Calculated properties

1. cubic Si (space group Fd-3m), B_i at the 90° Shockley partial, Burgers vector 1/6⟨112⟩, line along ⟨110⟩, glide plane (111), core structure: glide set, with the single-period reconstruction, one defect per 15.4 Å of line: HSE06 on r²SCAN geometries (remark: the same calculation in r2SCAN missed its lab check) dislocation binding energy for a Fermi level 0.1 eV above the valence band maximum, positive if attractive 1.61 eV, dislocation binding energy for a Fermi level 0.98 eV above the valence band maximum, positive if attractive 2.59 eV